Calculated properties

According to Stillinger-Weber (force field), Cd2Hg3STe4 [Cm] has an incompressibility of 47 GPa. At the PET-MAD-S 1.6+D3(BJ) (machine-learned potential) level, LiNbRhIn [F-43m, no. 216] shows an incompressibility of 147 GPa. According to PET-MAD-S 1.6+D3(BJ) (machine-learned potential), ScIn3GaN5 [R3m] has an incompressibility of 147 GPa. At the PET-MAD-S 1.6 (machine-learned potential) level, SrPd2P4 [I4/mmm] shows an incompressibility of 93 GPa. At the PET-OMAD-S+D3(BJ) (machine-learned potential) level, Cd2Mg3S2Te3 [R3m, no. 160] shows an incompressibility of 47 GPa. According to SevenNet-l3i5 (machine-learned potential), MgHfIrGa [F-43m, no. 216] has an incompressibility of 130 GPa. At the PET-MAD-S 1.6 (machine-learned potential) level, TiV3 [Fm-3m, no. 225] shows an incompressibility of 126 GPa. At the MACE-MPA-0+D3(BJ) (machine-learned potential) level, Al2S2Se [Imm2, no. 44] shows an incompressibility of 47 GPa. According to PET-MAD-S 1.6 (machine-learned potential), Ge2SnS2Te [P3m1, no. 156] has an incompressibility of 28 GPa. According to PET-OMat-S (machine-learned potential), BaSn2Ge2 [I4/mmm, no. 139] has an incompressibility of 47 GPa. At the MACE-MPA-0 (machine-learned potential) level, La3Y3Zn3AlSn2 [Imm2] shows an incompressibility of 54 GPa. According to rVV10, LaHBr2 [R3m, no. 160] has an incompressibility of 28 GPa. At the hybrid DFT (HSE06) level, Zr6HfAl [P-6m2] shows an incompressibility of 101 GPa. According to PET-OMat-S (machine-learned potential), MgNiO2 [Pmmm, no. 47] has an incompressibility of 160 GPa. According to DFT (PBEsol), Ba2In2O5 [I-42m, no. 121] has an incompressibility of 98 GPa. According to HSE06+D3(BJ), SnZrS2Te2 [Cm, no. 8] has an incompressibility of 35 GPa. According to WC, Cs2SrH4 [I4/mmm, no. 139] has an incompressibility of 16 GPa. According to PET-OMat-S (machine-learned potential), Cs2SrRuO6 [Fm-3m, no. 225] has an incompressibility of 69 GPa. At the DFT (PBEsol) level, In4AlP5 [I-4m2] shows an incompressibility of 71 GPa. According to DFT (PBEsol), BaSrTaNbO7 [P1, no. 1] (remark: doubtful: it relaxed to a cell whose proportions differ from the given one's by over 8%) has an incompressibility of 79 GPa. At the hybrid DFT (HSE06) level, CsZnP [P-6m2] shows an incompressibility of 36 GPa. According to rigid-ion Morse (force field), Sr6SiO8 [Fm-3m, no. 225] has an incompressibility of 79 GPa. According to SevenNet-0 (machine-learned potential), Sr2GeAl7 [P-4m2, no. 115] has an incompressibility of 50 GPa. According to PET-MAD-S 1.6+D3(BJ) (machine-learned potential), ScZn3GaO6 [R3m, no. 160] has an incompressibility of 170 GPa.